1. triclinic Li2MnCrO4 (P-1): r2SCAN+U volume per atom 8.9 Å^3/atom